Relaxed structures from a DFT study of Al on Cd's site at the Cd core of the 30° Shockley partial in CdTe (F-43m)

They can include metastable forms and reference structures, such as a clean host or a free molecule. Learned potentials proposed many of the starting structures, and made any amorphous part.

The defect in the dipole's cell (AlCd287Te288, net moment 1 μB), relaxed in r2SCAN:
576
Lattice="24.8616 -22.7179 1.0841 23.4425 22.7179 -1.3517 0 0 18.5481" pbc="T T T"
Cd 33.178 11.85 -0.659
Cd 17.085 11.776 -0.557
Te 27.879 7.084 -0.472
Cd 22.486 8.003 -0.463
Cd 30.541 8.046 -0.541
Te 22.475 10.847 -0.489
Te 30.515 10.877 -0.55
Cd 25.153 11.801 -0.489
Te 17.124 14.635 -0.544
Cd 19.816 15.568 -0.459
Cd 27.848 15.607 -0.492
Te 25.171 14.642 -0.449
Te 19.885 18.415 -0.362
Te 27.897 18.444 -0.394
Cd 22.575 19.38 -0.344
Cd 31.101 -3.333 0.076
Te 36.608 -4.184 0.171
Cd 36.6 -7.061 0.304
Cd 15.03 -3.278 0.342
Te 17.763 -8.051 0.354
Cd 12.411 -7.108 0.62
Te 9.732 -8.048 0.747
Te 12.391 -4.303 0.701
Cd 39.276 -3.25 0.68
Cd 7.132 -3.296 0.876
Te 47.603 -0.493 0.891
Te 7.246 -0.457 1.026
Cd 44.952 0.475 0.952
Te 39.314 -0.371 1.135
Cd 4.602 0.51 1.119
Te 4.877 3.34 1.348
Cd 7.591 4.269 1.362
Cd 39.851 4.28 1.426
Te 7.656 7.118 1.447
Te 39.891 7.104 1.447
Cd 10.369 8.006 1.546
Te 13.123 3.193 1.623
Te 37.161 3.326 1.613
Cd 34.533 8.106 1.626
Te 34.529 10.923 1.648
Cd 13.069 11.82 1.627
Te 15.761 7.057 1.72
Cd 15.778 4.198 1.77
Te 31.892 7.1 1.77
Cd 18.444 7.992 1.807
Cd 26.525 8.026 1.847
Te 18.442 10.845 1.767
Te 26.5 10.864 1.828
Cd 21.125 11.787 1.827
Cd 29.172 11.825 1.773
Te 29.177 14.658 1.82
Te 21.255 3.301 1.914
Te 29.309 3.296 1.935
Cd 23.927 4.239 1.943
Cd 31.957 4.27 1.879
Te 23.852 7.078 1.861
Te 21.154 14.634 1.862
Cd 23.836 15.589 1.873
Cd 26.58 19.405 1.933
Te 34.857 -0.435 1.958
Cd 13.641 0.347 2.048
Te 23.898 18.432 1.971
Cd 21.484 0.473 2.135
Cd 29.519 0.469 2.122
Te 18.833 -0.488 2.193
Te 26.862 -0.489 2.15
Cd 27.048 -3.322 2.348
Te 24.375 -4.26 2.363
Te 32.509 -4.227 2.41
Cd 19.004 -3.312 2.432
Cd 24.388 -18.443 2.474
Te 24.47 -15.605 2.548
Cd 27.154 -14.651 2.514
Te 27.18 -11.808 2.526
Cd 29.867 -10.868 2.536
Te 21.778 -8.042 2.541
Te 29.862 -8.019 2.48
Cd 24.45 -7.096 2.477
Cd 32.549 -7.086 2.531
Cd 35.196 -3.286 2.453
Al 37.191 0.773 2.463
Te 21.708 -19.415 2.56
Te 35.246 -11.847 2.609
Cd 21.805 -10.876 2.578
Te 37.947 -8.028 2.636
Te 16.366 -4.295 2.625
Cd 19.127 -14.662 2.656
Te 19.132 -11.832 2.683
Cd 16.419 -7.113 2.679
Cd 40.641 -7.117 2.847
Cd 13.77 -10.876 2.863
Te 13.753 -8.059 2.92
Te 40.704 -4.257 2.93
Cd 11.113 -3.291 3.045
Cd 43.421 -3.349 3.047
Cd 8.408 -7.093 3.076
Te 8.437 -4.267 3.176
Te 11.183 -0.476 3.27
Te 43.622 -0.511 3.256
Cd 8.57 0.552 3.332
Te 3.289 -0.47 3.437
Cd 40.96 0.394 3.415
Cd 0.629 0.484 3.49
Te 41.159 3.253 3.692
Te 8.951 3.356 3.686
Cd 38.579 8.099 3.772
Cd 11.715 4.213 3.86
Te 11.7 7.07 3.889
Te 35.897 7.196 3.927
Cd 35.941 4.392 4.004
Cd 14.398 7.982 4.034
Te 14.405 10.851 3.96
Cd 33.181 11.853 3.978
Te 17.209 3.294 4.124
Te 19.813 7.079 4.14
Cd 30.546 8.051 4.092
Te 22.476 10.857 4.149
Te 30.517 10.881 4.085
Cd 17.091 11.786 4.08
Cd 25.154 11.808 4.149
Te 17.12 14.642 4.087
Cd 27.848 15.612 4.145
Te 33.334 3.281 4.151
Cd 19.882 4.236 4.224
Cd 27.955 4.25 4.246
Te 27.882 7.086 4.163
Cd 22.493 8.014 4.177
Te 25.171 14.648 4.188
Cd 19.811 15.572 4.182
Te 27.899 18.449 4.241
Te 25.294 3.299 4.271
Te 19.877 18.419 4.287
Cd 22.568 19.382 4.298
Te 30.888 -0.491 4.44
Cd 33.556 0.432 4.404
Te 14.912 -0.506 4.534
Te 22.845 -0.48 4.465
Cd 17.538 0.489 4.529
Cd 25.505 0.469 4.454
Te 28.422 -4.256 4.675
Cd 23.02 -3.31 4.676
Cd 31.101 -3.321 4.715
Te 25.714 -19.399 4.784
Cd 28.406 -18.436 4.756
Te 28.493 -15.593 4.829
Cd 25.828 -10.872 4.843
Te 25.809 -8.032 4.797
Cd 28.489 -7.098 4.792
Te 20.36 -4.261 4.751
Te 36.653 -4.155 4.793
Cd 20.373 -18.46 4.884
Cd 23.135 -14.659 4.87
Cd 31.19 -14.657 4.855
Te 23.15 -11.821 4.892
Te 31.219 -11.806 4.857
Cd 33.918 -10.887 4.928
Te 33.927 -8.02 4.854
Cd 20.432 -7.09 4.861
Cd 36.604 -7.028 4.93
Cd 15.027 -3.299 4.942
Te 20.459 -15.625 4.958
Cd 17.801 -10.873 5.009
Te 17.77 -8.05 4.993
Cd 37.34 0.747 5.079
Te 15.123 -11.801 5.169
Cd 12.418 -7.111 5.254
Te 12.398 -4.297 5.345
Cd 39.383 -3.346 5.28
Te 9.735 -8.043 5.385
Cd 7.136 -3.292 5.507
Te 47.598 -0.492 5.533
Cd 44.936 0.464 5.603
Te 7.282 -0.454 5.662
Te 39.755 -0.566 5.785
Cd 12.471 0.348 5.753
Cd 4.63 0.506 5.763
Te 4.887 3.338 5.985
Cd 7.606 4.262 6.016
Cd 39.886 4.349 5.993
Te 7.661 7.112 6.094
Te 39.931 7.163 6.069
Te 13.025 3.186 6.175
Cd 10.379 7.984 6.231
Te 37.267 3.379 6.264
Cd 34.543 8.107 6.256
Te 34.532 10.925 6.285
Cd 13.06 11.824 6.263
Cd 15.74 4.097 6.413
Cd 31.968 4.263 6.433
Te 15.733 6.987 6.36
Te 31.9 7.097 6.397
Cd 18.407 7.965 6.447
Te 18.43 10.824 6.404
Cd 29.172 11.825 6.409
Te 23.857 7.083 6.499
Cd 26.529 8.029 6.48
Te 26.5 10.867 6.465
Cd 21.112 11.774 6.466
Te 21.148 14.624 6.499
Te 29.175 14.658 6.456
Cd 23.829 15.584 6.511
Te 21.263 3.304 6.557
Te 29.316 3.297 6.562
Cd 23.933 4.244 6.581
Te 23.895 18.427 6.609
Cd 26.578 19.401 6.571
Te 35.091 -0.384 6.67
Cd 29.525 0.468 6.741
Te 18.865 -0.484 6.847
Te 26.865 -0.484 6.78
Cd 21.511 0.476 6.779
Te 24.381 -4.251 7
Te 32.525 -4.228 7.031
Cd 27.055 -3.316 6.984
Cd 35.189 -3.202 7.029
Cd 24.384 -18.445 7.106
Cd 27.153 -14.649 7.147
Te 29.866 -8.016 7.113
Cd 24.458 -7.087 7.112
Cd 18.992 -3.316 7.059
Te 21.707 -19.42 7.186
Te 24.47 -15.606 7.181
Te 27.181 -11.806 7.16
Cd 21.822 -10.858 7.215
Cd 29.867 -10.864 7.168
Te 21.785 -8.027 7.18
Cd 32.555 -7.083 7.157
Cd 19.168 -14.631 7.286
Te 35.246 -11.863 7.258
Te 19.149 -11.806 7.32
Te 37.941 -8.028 7.265
Cd 16.42 -7.095 7.309
Te 16.354 -4.281 7.259
Cd 13.772 -10.868 7.498
Cd 40.647 -7.164 7.506
Te 13.756 -8.051 7.558
Te 40.714 -4.315 7.609
Cd 8.405 -7.093 7.714
Cd 43.406 -3.353 7.699
Cd 11.089 -3.262 7.667
Te 8.426 -4.269 7.815
Te 43.66 -0.516 7.949
Cd 8.642 0.456 7.998
Te 3.285 -0.473 8.065
Te 11.261 -0.51 8.082
Cd 0.628 0.486 8.124
Cd 41.046 0.53 8.057
Te 8.939 3.295 8.336
Te 41.191 3.344 8.306
Cd 38.585 8.099 8.389
Cd 11.71 4.058 8.526
Cd 35.888 4.374 8.521
Te 11.709 6.965 8.543
Te 35.904 7.186 8.562
Te 14.397 10.835 8.589
Cd 33.18 11.85 8.612
Cd 14.377 7.966 8.657
Cd 30.548 8.045 8.715
Te 30.517 10.876 8.719
Cd 17.087 11.761 8.723
Te 17.126 14.617 8.745
Te 17.183 3.248 8.767
Te 33.292 3.321 8.776
Te 19.804 7.064 8.771
Te 27.883 7.088 8.798
Cd 22.484 8.006 8.81
Te 22.472 10.851 8.786
Cd 25.15 11.804 8.785
Te 25.168 14.645 8.826
Cd 19.813 15.563 8.822
Cd 27.845 15.609 8.782
Cd 33.546 0.496 8.887
Te 25.3 3.3 8.906
Cd 19.848 4.216 8.851
Cd 27.961 4.254 8.868
Te 19.884 18.411 8.929
Te 27.893 18.446 8.881
Cd 22.574 19.376 8.94
Te 14.817 -0.568 8.995
Te 22.855 -0.479 9.11
Te 30.904 -0.491 9.06
Cd 17.424 0.405 9.144
Cd 25.512 0.471 9.088
Te 28.433 -4.25 9.31
Cd 23.017 -3.311 9.311
Cd 31.118 -3.325 9.328
Te 25.711 -19.398 9.419
Cd 28.403 -18.437 9.386
Te 25.816 -8.026 9.433
Cd 28.496 -7.093 9.425
Te 20.355 -4.253 9.385
Te 36.616 -4.167 9.405
Cd 20.428 -18.438 9.522
Te 28.487 -15.594 9.463
Cd 31.179 -14.652 9.487
Cd 23.155 -14.647 9.509
Te 23.161 -11.811 9.529
Te 31.214 -11.802 9.491
Cd 25.839 -10.866 9.48
Te 33.92 -8.014 9.489
Cd 20.43 -7.082 9.499
Te 20.479 -15.605 9.596
Cd 17.8 -10.865 9.642
Cd 33.909 -10.874 9.557
Te 17.767 -8.042 9.625
Cd 36.602 -7.041 9.562
Cd 15.031 -3.275 9.615
Te 15.123 -11.799 9.804
Cd 12.412 -7.106 9.892
Cd 39.32 -3.38 9.904
Te 9.734 -8.048 10.02
Te 12.392 -4.301 9.973
Cd 7.129 -3.295 10.152
Te 47.632 -0.499 10.189
Te 7.24 -0.456 10.302
Te 39.628 -0.519 10.321
Cd 44.985 0.469 10.271
Cd 4.595 0.509 10.398
Te 4.871 3.339 10.623
Cd 7.587 4.267 10.635
Cd 39.95 4.368 10.636
Te 7.654 7.116 10.721
Te 39.926 7.177 10.706
Cd 37.233 0.758 10.772
Cd 10.367 8.004 10.819
Te 13.122 3.193 10.896
Te 37.245 3.513 10.879
Cd 34.545 8.108 10.884
Te 34.532 10.925 10.921
Cd 13.066 11.817 10.896
Cd 15.777 4.198 11.043
Te 15.759 7.057 10.995
Te 31.898 7.111 11.035
Cd 29.173 11.825 11.041
Cd 31.94 4.284 11.078
Te 23.853 7.08 11.133
Cd 18.443 7.991 11.086
Cd 26.525 8.028 11.114
Te 18.441 10.845 11.053
Te 26.501 10.865 11.099
Cd 21.124 11.786 11.105
Te 21.152 14.633 11.143
Te 29.179 14.658 11.091
Te 21.253 3.303 11.185
Te 29.303 3.297 11.196
Cd 23.924 4.241 11.21
Cd 23.835 15.587 11.152
Cd 26.579 19.404 11.212
Te 34.841 -0.497 11.315
Cd 13.64 0.347 11.317
Te 23.896 18.43 11.256
Te 26.87 -0.486 11.412
Cd 21.485 0.475 11.405
Cd 29.529 0.469 11.356
Te 18.835 -0.486 11.467
Te 24.381 -4.252 11.635
Cd 27.055 -3.319 11.615
Cd 24.458 -7.087 11.748
Te 32.501 -4.249 11.673
Cd 19.005 -3.31 11.706
Cd 35.198 -3.343 11.7
Te 21.723 -19.415 11.837
Cd 24.402 -18.443 11.752
Te 24.476 -15.605 11.824
Cd 27.159 -14.652 11.789
Te 27.181 -11.809 11.8
Cd 21.822 -10.858 11.85
Cd 29.867 -10.873 11.809
Te 21.785 -8.027 11.814
Te 29.855 -8.026 11.753
Cd 32.544 -7.106 11.8
Cd 19.17 -14.625 11.919
Te 35.244 -11.85 11.881
Te 37.941 -8.031 11.9
Te 16.367 -4.293 11.898
Te 19.147 -11.802 11.955
Cd 16.42 -7.11 11.952
Cd 13.773 -10.872 12.133
Cd 40.641 -7.143 12.138
Te 13.755 -8.055 12.193
Te 40.694 -4.282 12.234
Cd 8.41 -7.094 12.35
Cd 43.406 -3.36 12.33
Cd 11.115 -3.292 12.318
Te 8.439 -4.268 12.449
Te 11.184 -0.477 12.543
Te 43.603 -0.514 12.566
Cd 40.981 0.506 12.648
Cd 8.572 0.552 12.604
Te 3.29 -0.471 12.724
Cd 0.631 0.483 12.795
Te 41.178 3.32 12.951
Te 8.951 3.357 12.958
Cd 38.587 8.104 13.037
Cd 11.715 4.215 13.133
Cd 35.852 4.406 13.202
Te 11.699 7.072 13.163
Te 35.898 7.206 13.207
Te 14.404 10.854 13.233
Cd 14.397 7.984 13.308
Cd 33.186 11.849 13.253
Te 17.209 3.294 13.398
Te 33.27 3.329 13.416
Te 19.815 7.077 13.416
Te 27.881 7.087 13.433
Cd 30.541 8.058 13.353
Te 22.479 10.854 13.424
Te 30.517 10.886 13.356
Cd 17.088 11.792 13.365
Cd 25.157 11.804 13.422
Te 17.114 14.651 13.388
Cd 27.853 15.609 13.419
Te 25.287 3.298 13.539
Cd 19.884 4.234 13.498
Cd 27.945 4.253 13.504
Cd 22.495 8.011 13.451
Te 25.176 14.644 13.463
Cd 19.809 15.573 13.462
Te 27.905 18.447 13.515
Cd 33.464 0.516 13.608
Te 19.868 18.422 13.573
Cd 22.563 19.382 13.579
Te 22.844 -0.481 13.734
Te 30.848 -0.503 13.707
Cd 25.503 0.468 13.714
Te 14.914 -0.507 13.804
Cd 17.539 0.49 13.802
Te 28.418 -4.258 13.948
Cd 23.021 -3.311 13.948
Cd 28.406 -18.438 14.036
Te 20.36 -4.26 14.025
Cd 31.101 -3.336 13.972
Te 25.713 -19.4 14.071
Te 28.491 -15.596 14.107
Cd 23.145 -14.652 14.145
Cd 31.188 -14.664 14.131
Te 31.215 -11.812 14.132
Cd 25.832 -10.871 14.117
Te 25.807 -8.032 14.071
Te 33.916 -8.034 14.129
Cd 20.433 -7.089 14.135
Cd 28.487 -7.1 14.064
Te 36.62 -4.192 14.074
Cd 20.421 -18.443 14.162
Te 20.467 -15.611 14.233
Te 23.153 -11.816 14.166
Cd 33.914 -10.9 14.203
Cd 36.599 -7.071 14.206
Cd 15.029 -3.299 14.215
Cd 17.801 -10.869 14.282
Te 17.769 -8.046 14.267
Te 15.122 -11.797 14.444
Cd 12.42 -7.114 14.529
Te 12.4 -4.299 14.618
Cd 39.327 -3.377 14.558
Te 9.738 -8.047 14.659
Cd 7.141 -3.293 14.78
Te 47.563 -0.49 14.825
Te 7.292 -0.455 14.938
Cd 44.896 0.463 14.921
Te 39.596 -0.511 14.96
Cd 12.474 0.351 15.022
Cd 4.641 0.506 15.042
Te 4.891 3.338 15.262
Cd 7.61 4.263 15.291
Cd 39.944 4.36 15.288
Te 39.921 7.168 15.348
Te 13.026 3.188 15.447
Te 7.663 7.112 15.37
Cd 37.202 0.75 15.476
Te 37.236 3.504 15.517
Cd 10.38 7.984 15.507
Cd 34.546 8.1 15.549
Cd 13.063 11.822 15.54
Te 15.734 6.989 15.633
Te 34.533 10.919 15.565
Cd 15.741 4.099 15.687
Cd 31.91 4.302 15.722
Te 31.89 7.123 15.673
Cd 18.408 7.963 15.723
Te 18.432 10.824 15.681
Te 26.502 10.863 15.739
Cd 21.115 11.772 15.74
Cd 29.174 11.822 15.684
Te 29.178 14.655 15.73
Te 21.265 3.3 15.832
Te 29.284 3.294 15.831
Te 23.858 7.078 15.773
Cd 26.53 8.026 15.754
Te 21.153 14.621 15.772
Cd 23.834 15.581 15.785
Cd 26.584 19.399 15.843
Te 34.813 -0.517 15.946
Cd 23.935 4.24 15.857
Te 23.901 18.425 15.88
Cd 29.491 0.466 16.013
Te 18.865 -0.486 16.121
Te 26.839 -0.492 16.051
Cd 21.513 0.472 16.052
Te 24.376 -4.257 16.275
Te 32.482 -4.258 16.313
Cd 18.992 -3.318 16.334
Cd 27.049 -3.323 16.259
Cd 24.381 -18.447 16.391
Cd 27.147 -14.656 16.424
Te 27.173 -11.813 16.437
Cd 29.859 -10.878 16.444
Te 29.848 -8.031 16.39
Cd 24.453 -7.092 16.388
Cd 32.536 -7.114 16.434
Cd 35.176 -3.365 16.357
Te 21.698 -19.423 16.482
Te 24.462 -15.609 16.461
Te 35.247 -11.862 16.535
Cd 21.819 -10.862 16.489
Te 21.78 -8.031 16.455
Te 37.941 -8.027 16.548
Te 16.353 -4.283 16.534
Cd 19.165 -14.629 16.56
Te 19.143 -11.807 16.595
Cd 16.419 -7.097 16.586
Cd 13.773 -10.873 16.778
Te 13.756 -8.056 16.835
Cd 40.631 -7.106 16.789
Te 40.662 -4.241 16.915
Cd 11.093 -3.265 16.94
Cd 8.407 -7.095 16.987
Cd 43.384 -3.348 16.974
Te 8.43 -4.271 17.089
Te 43.51 -0.499 17.228
Te 3.286 -0.475 17.336
Cd 8.65 0.458 17.275
Te 11.269 -0.512 17.353
Cd 0.631 0.485 17.395
Cd 40.863 0.511 17.366
Te 8.944 3.296 17.61
Te 41.143 3.321 17.616
Cd 38.582 8.082 17.69
Cd 11.715 4.06 17.8
Te 11.711 6.967 17.819
Cd 35.842 4.355 17.856
Te 35.899 7.164 17.857
Cd 14.38 7.969 17.932
Te 14.399 10.839 17.867
Te 17.184 3.248 18.04
Te 33.237 3.345 18.048
Te 19.807 7.06 18.044
Cd 19.851 4.212 18.126
Cd 33.442 0.542 18.213
Te 25.298 3.296 18.186
Cd 27.959 4.251 18.16
Te 14.816 -0.57 18.273
Te 30.837 -0.503 18.344
Te 22.851 -0.484 18.387
Cd 17.425 0.405 18.417
Cd 25.509 0.467 18.371
Te 28.419 -4.26 18.588
Cd 23.014 -3.316 18.587
Te 25.713 -19.4 18.698
Cd 28.405 -18.437 18.662
Te 28.485 -15.594 18.739
Te 25.806 -8.035 18.709
Cd 28.487 -7.103 18.705
Te 20.352 -4.26 18.661
Cd 20.392 -18.448 18.808
Cd 23.134 -14.658 18.787
Cd 31.178 -14.654 18.762
Te 23.149 -11.821 18.805
Te 31.212 -11.804 18.767
Cd 25.829 -10.875 18.757
Cd 33.907 -10.877 18.834
Te 33.914 -8.017 18.768
Cd 20.426 -7.089 18.776
Te 20.454 -15.616 18.875
Cd 17.795 -10.874 18.922
Te 15.119 -11.816 19.084
